Simulation summary

compound	symmetry	case	functional	remark	equilibrium Ea for V-vacancy-assisted diffusion from the ground-state site, V-rich [eV]	activation energy for N-vacancy-mediated diffusion at equilibrium under V-rich conditions, referenced to the most stable site [eV]	activation energy for V-vacancy-mediated diffusion at equilibrium under N-rich conditions, referenced to the most stable site [eV]	equilibrium Ea for N-vacancy-assisted diffusion from the ground-state site, N-rich [eV]
VN	P-6m2, #187	Cd dissolved, Δμi ≤ 0 and vacancy E_f ≥ 0 as the only bounds on the rich limits, no limits from other compounds	PBEsol on r²SCAN geometries	the same calculation in r2SCAN missed its lab check; a structure wasn't relaxed in its final electronic state; this route is in doubt	6.97	6.91	4.22	15.18